Simulation summary

* β-Si3N4(0001) with surface group densities of 6.0 nm⁻² for NH2 and 6.0 nm⁻² for NH, etch step (*N)Si(OH)3 + H2O(g) + H2O(g) → *NH + H2O(g) + Si(OH)4(g) (H2O breaking the last Si-N back bond, with a second H2O as the proton's relay; once the site has reacted with 2 H2O), 1.50 nm² cell: transition-state theory on r2SCAN+rVV10 (remark: this method missed its lab check on barriers) log10 of the rate constant of crossing the barrier in s⁻¹ (from the adsorbed state, 25 °C) -18.0, log10 of the rate constant of crossing the barrier in s⁻¹ (from the adsorbed state, 250 °C) -4.8, log10 of the rate constant of crossing the barrier in s⁻¹ (from the adsorbed state, 600 °C) 2.3
* H3PO4-induced splitting of Si(OSiH3)(OH)2-OH (SiO2 model cluster) at its Si–O bond with H3O⁺ as co-reactant under aqueous conditions, 3 further explicit waters, etchant at 1 mol/L, its parts already together, a second alternative to the lowest path found, associative path: ωB97M-V/SMD//B3LYP-D4 (remark: this method missed its lab check) Gibbs energy barrier at 25 °C (largest rise from the reactants or any minimum reached first) 68.7 kJ/mol
* gaseous Rh(CH3O)2Cl: ωB97M-V//ωB97X-D3(BJ) ground-state spin multiplicity 1
* a-GaZnO (Ga:Zn = 1:5), Zn atom (with a share of the trapped electrons; neighbours O at 2.03, 2.04 and 2.13 Å; nearest metal Zn at 2.61 Å; 2.01 Å from the defect) at an O vacancy holding one H (charge -1; as H on metal; the missing O was bonded to 4 Zn; nearest metals Zn at 1.9 Å, Zn at 2.0 Å, Zn at 2.1 Å, Zn at 2.2 Å and Zn at 3.4 Å): r2SCAN meta-GGA (remark: such values missed their lab check; a learned potential made the glass; it may ionize in a larger cell; metals trap two of the electrons, and in HSE06 such forms are almost never as stable as charge +1) quadrupole coupling C_Q of ⁶⁷Zn 16.6 MHz, field-gradient asymmetry η 0.75
* single sodium adatom on a bare TiN(100) surface: r2SCAN+rVV10 (remark: this method missed its lab check on metal adatoms; the program warned about an electronic state) adsorption energy from the free atom (negative if bound) -0.747 eV
* pristine (111) facet of Rh, ordered monolayer of the carboxylic acid C12H24O3 (R-COOH → RCOO* + ½ H2, R = 11-hydroxyundecyl), 4.6 molecules per nm², 2 per cell: rev-vdW-DF2 (remark: not checked against measurements) reaction energy per molecule (from the uncoated surface and the gas, negative if favourable) -1.77 eV, reaction energy per area (from the uncoated surface and the gas, negative if favourable) -8.1 eV/nm², work function of the uncoated surface 5.46 eV
* reaction of Pt(CH2CHCH2)2 with CH3CH2OH to form Pt(CH2CHCH2)(CH3CH2O) and CH3CHCH2 in the gas phase: ωB97M-V//ωB97X-D3(BJ) (remark: this method missed its lab check on activation energies; the saddle lies below the separated products) activation enthalpy at 298 K (from separated reactants, singlet path) 59.2 kJ/mol
* oxygen vacancy with added hydrogen near the interface between Si4O5N2 and (001) silicon, 4.7 Å into the amorphous Si4O5N2 from interface 1: r2SCAN meta-GGA (remark: one site in one model; the defect moves or rebonds away from this site; its rebonding leaves an atom further out short of a bond; not checked against measurements) binding energy (positive if bound) relative to interstitial H 4.3 Å into the amorphous Si4O5N2 (Fermi level at the VBM of Si) 1.81 eV
* α-quartz SiO2 [P3221], Hf on Si's site next to Mg on Si's site, charge -1, spin 1/2, about C1 symmetry, nucleus: O with 1 Hf at 2.01 Å and 1 Mg at 2.03 Å, with the most spin: r2SCAN on HSE06 geometries (remark: HSE06, which gave the structure, may spread the hole too far; in a test radical the isotropic part was over 25% off the all-electron value) isotropic ¹⁷O hyperfine coupling a -85.9 MHz, axial ¹⁷O hyperfine coupling b (A∥ = a + 2b) -109 MHz
* MoOF4 on the (110) surface of molybdenum precovered with 10.7 oxygen atoms per nm², 1.12 nm² cell: RPBE//rev-vdW-DF2 (remark: the same calculation in rev-vdW-DF2 missed its lab check on clean surfaces; the layer rearranges into a higher form than its reference, and a lower one may exist; an adsorbed state may be short-lived; it may split as it lands; the layer has a lower arrangement that the search missed) change in adsorption energy from the clean surface (positive if weaker) 2.16 eV
* HfZrO4 [Pc], N on O's site, on the O site with 2 Hf + 2 Zr neighbours at a mean 2.19 Å, net spin 0 μB at charge +7 and 1 μB at charge +6, in a metastable form at charge +6: HISS (remark: it has rearranged away from the named sites; one charge is never the lowest (negative U); an unsure charge correction; a lower structure may be missing; such values missed their lab check) relaxation energy (charge +7, from the geometry of charge +6) 1.27 eV, Huang Rhys factor (charge +7, from the geometry of charge +6) 31, effective phonon energy (charge +7, along the +7/+6 configuration coordinate) 36 meV, relaxation energy (charge +6, from the geometry of charge +7) 1.12 eV, Huang Rhys factor (charge +6, from the geometry of charge +7) 27, effective phonon energy (charge +6, along the +7/+6 configuration coordinate) 35 meV
* Ga2O3 with an amorphous structure, Ga atom (bonded to 4 O; 3.29 Å from the defect) at an O vacancy holding one H (charge +1; as H on metal; the missing O was bonded to 3 Ga; nearest metals Ga at 1.9 Å, Ga at 2.2 Å, Ga at 2.2 Å, Ga at 3.2 Å and Ga at 3.4 Å): r2SCAN meta-GGA (remark: not checked against measurements; a learned potential made the glass; without the cell's charged background, about 0.2 eV higher per unit of positive charge; with the core hole its sign may differ) initial-state Ga 1s binding-energy shift (relative to its element's mean in the defect-free film) 0.32 eV, initial-state Ga 1s binding-energy shift (relative to the same atom without the defect) -0.11 eV
* O2* → 2 O* over hfac-covered Ir(211) at an hfac density of 1.6 nm⁻², 1.82 nm² cell, hfac: hexafluoroacetylacetonate: harmonic transition-state theory on RPBE//rev-vdW-DF2 log10 of the forward rate constant in s⁻¹ (200 °C) 13.0, log10 of the forward rate constant in s⁻¹ (300 °C) 13.0, log10 of the forward rate constant in s⁻¹ (400 °C) 13.0, log10 of the backward rate constant in s⁻¹ (300 °C, per site at unit coverages) -5.0
* gas-phase protolysis Pt(CH3)2(cod) + HBr → Pt(CH3)(cod)Br + CH4, cod: 1,5-cyclooctadiene: PBE0-D3(BJ)//ωB97X-D3(BJ) (remark: the same calculation in ωB97M-V missed its lab check on transition metals' reaction enthalpies) reaction enthalpy at 298 K -144.4 kJ/mol
* stepped Cu(100) surface with a single Ta adatom at a close-packed step: transition-state theory on PBEsol with r2SCAN+rVV10's prefactor (remark: the same calculation in r2SCAN+rVV10 missed its lab check on barriers; the adatom is metastable, as it's lower once it enters or rearranges the surface; functionals disagree on its spin) rate per path of hopping along the step's foot (25 °C) 60000 s⁻¹, rate per path of hopping along the step's foot (100 °C) 2e+06 s⁻¹, rate per path of hopping along the step's foot (250 °C) 1.1e+08 s⁻¹, rate per path of hopping along the step's foot (400 °C) 9.7e+08 s⁻¹
* elementary step SiH4* → SiH3* + H* on the Si termination of Mo3Si(110) at 7.4 nm⁻² Br precoverage, 1.35 nm² cell: rev-vdW-DF2 (remark: this method missed its lab check on clean surfaces' barriers; it binds differently on the clean surface) energy of the transition state less that on the clean surface, both relative to the gas 1.69 eV
* clean (110) surface of InAs, etch step (*AsH)(*Cl)InCl2 → the surface without it + InCl3(g) (InCl3 leaving; once the site has reacted with 3 HCl), 1.57 nm² cell: HSE06-D3(BJ)//r2SCAN+rVV10 (remark: not checked against measurements) reaction energy (to the separated products) 2.05 eV, desorption energy of the gaseous product 2.05 eV
* Zr in fcc Al at the Σ = 11 symmetric tilt boundary, GB plane (113), rotation axis [1-10], one solute atom per 0.93 nm²: r2SCAN meta-GGA (remark: not checked against measurements; may depend on the cell's size) free-surface segregation energy from a substitutional site in bulk Al (negative if bound) (solute at its most stable site on either fracture surface) 0.00 eV
* In-Ga-Zn oxide (amorphous, 1:3:6 metal atomic ratio), O atom (bonded to 1 Ga and 2 Zn; 3.59 Å from the defect) at an O vacancy holding two H (charge +2; as one H on metal and a hydroxyl; the missing O was bonded to 3 In and 1 Zn; nearest metals In at 2.2 Å, In at 2.4 Å, Zn at 2.5 Å, In at 3.1 Å and In at 3.2 Å): r2SCAN meta-GGA (remark: such values missed their lab check; a learned potential made the glass) quadrupole coupling C_Q of ¹⁷O 5.57 MHz, field-gradient asymmetry η 0.24
* polar orthorhombic (Pca21) ZrO2 with Ba on 6.25% of the cation sites and compensating vacancies on 3.12% of the O sites, clamped to the polar phase's (001) plane at 0% biaxial strain, in its own lowest orientation, one quasi-random Zr30Ba2O62 cell: DFT-LDA (remark: not checked against measurements) shortest edge of the pseudocubic cell 5.012 Å, middle edge of the pseudocubic cell 5.087 Å, longest edge of the pseudocubic cell 5.254 Å
* an adatom of Au on free-standing monolayer MoSi2N4: dielectric-dependent range-separated hybrid r2SCAN (remark: such values missed their lab check) transition level above valence band (+1/0) 0.32 eV, transition level below conduction band (+1/0) 2.53 eV, transition level relative to the vacuum level (+1/0) -5.71 eV, transition level above valence band (0/-1) 1.61 eV, transition level below conduction band (0/-1) 1.24 eV, transition level relative to the vacuum level (0/-1) -4.42 eV
* the aqueous cleavage of the Si-N bond of SiCl(OH)2-NHSiH3 (a cluster model of nitride with leftover Cl) by water (helped by NH3), 3 further explicit waters, etchant at 1 mol/L, associative path: PBE0-D3(BJ)/SMD//B3LYP-D4 (remark: this method missed its lab check) Gibbs energy of the reactant complex relative to the separated reactants (25 °C) 4.0 kJ/mol, Gibbs energy of the first transition state relative to the separated reactants (Si-O forms and 2 H transfers, 25 °C) 43.1 kJ/mol, Gibbs energy of the first intermediate relative to the separated reactants (adduct, 25 °C) 7.1 kJ/mol, Gibbs energy of the second transition state relative to the separated reactants (H transfer, 25 °C) 58.0 kJ/mol, Gibbs energy of the second intermediate relative to the separated reactants (adduct, 25 °C) -4.7 kJ/mol, Gibbs energy of the third transition state relative to the separated reactants (Si-N breaks and H transfer, 25 °C) 16.0 kJ/mol
* amorphous Ga-Zn oxide (Ga:Zn = 5:1), H atom (neighbours Ga at 1.67 Å (which has 3 O), Ga at 1.69 Å (3 O); nearest O at 2.78 and 2.79 Å) at an O vacancy holding one H (charge +1; as H on metal; the missing O was bonded to 3 Ga; nearest metals Ga at 1.7 Å, Ga at 1.8 Å, Ga at 2.6 Å, Ga at 3.3 Å and Ga at 3.4 Å): r2SCAN meta-GGA (remark: such values missed their lab check, which had only other elements; a learned potential made the glass; includes a lasting rearrangement of the glass) quadrupole coupling C_Q of ²H 0.080 MHz, field-gradient asymmetry η 0.28
* initially adsorbate-free W(110) slab with O added at an areal density of 14.2 nm⁻², recoil ejection of O from the surface, kick along the outward normal to the O atom, which has 3 O-W bonds to the surface and is outermost, 0.85 nm² cell at 0 K, one trajectory after a recoil of 7.217 eV: r2SCAN molecular dynamics greatest force pulling the O back 6.11 eV/Å, rise of the O at the greatest force 0.71 Å, angle of its flight from the normal (as the O comes clear) 15 degrees, kinetic energy of its lateral motion (as the O comes clear) 0.02 eV, kinetic energy of the slab (as the O comes clear) 0.12 eV, largest displacement in the slab (as the O comes clear) 0.17 Å
* GaN (gallium nitride), Mg incorporated on the Ga sublattice neighboring a Ga-site vacancy, net spin 1 μB at charge +1 and 0 μB at charge 0: HSE06 hybrid DFT (remark: other motions may carry the capture; the carrier moves to other atoms on the way, and a lower barrier may exist; such barriers missed their lab check, and real ones can be far lower) Marcus capture barrier (hole capture at charge 0) 0.09 eV
* diamond (carbon), substitutional Pd, charge -1, spin 3/2, about Td symmetry: DD-PBE0 on HSE06 geometries net spin on all the C atoms 2.15 electrons, net spin on all the Pd atoms 0.85 electrons
* NbC (niobium carbide) [Fm-3m, no. 225], Ge incorporated on the Nb sublattice: PBEsol on r2SCAN geometries (remark: not checked against measurements; the ideal crystal is unstable in this method) solution energy (against bulk Ge and bulk Nb) 4.48 eV
* Al(CH3CH(CH2)CH3)2(EtCp) adsorbed on Al-terminated Ni2Al3(10-11): detailed balance with unit sticking on r2SCAN+rVV10//rev-vdW-DF2 (remark: the same calculation in rev-vdW-DF2 missed its lab check on binding energies; an adsorbate's ring lies on the surface, and has nearly left its metal) log10 of the desorption rate constant in s⁻¹ (200 °C) -4.0, log10 of the desorption rate constant in s⁻¹ (300 °C) 0.2, log10 of the desorption rate constant in s⁻¹ (400 °C) 3.1
* hydroxylated monoclinic HfO2(-111) surface (2.3 terminal OH/nm², 2.3 bridging OH/nm²), surface O atom (bonded to 3 Hf, and to Si of the adsorbate; 1.4 Å below the adsorbate-free surface's top heavy atom) beside intact adsorbed SiH3(NMe2), coverage 0.76 per nm²: HSE06 ΔSCF on r2SCAN+rVV10 geometries (remark: its lab check passed, but had no case like this) core-level O 1s binding energy (from the vacuum level of the adsorbate-free surface, calibrated to one measured line) 535.70 eV, core-level O 1s binding-energy shift (relative to the substrate's own line) 0.50 eV
* reaction Ti(C6H6)* → Ti* + C6H6* on Si/Ti-terminated C54-TiSi2(131) (axes a < b < c): optB88-vdW//rev-vdW-DF2 (remark: this method puts whole depositions too far uphill) reaction energy (each species adsorbed separately) 0.93 eV
* amorphous SnO2, one Ar atom, at one cell's bottleneck, in a ring of 5 Sn and 5 O atoms, centred 1.46 Å from the nearest atom of the undisturbed glass, closest contact Ar to O 2.46 Å: r2SCAN+rVV10 (remark: not checked against measurements; a learned potential made the glass; bonds of the glass change) barrier to permeation (highest point of the easiest path through the glass, relative to the free gas) 3.97 eV, barrier to diffusion (highest point of the easiest path through the glass, relative to the lowest site) 2.95 eV, zero-point correction to the barrier to permeation 0.03 eV
* binding of F⁻ to [GeF2(H2O)] in water to give [GeF3]⁻ and H2O: PBE0-D3(BJ)/SMD//B3LYP-D4 with 12 explicit outer waters (remark: the same calculation in ωB97M-V/SMD missed its lab check; the method's mean absolute error on like measurements is 3.3 log units) log10 of the binding constant at 25 °C 2.4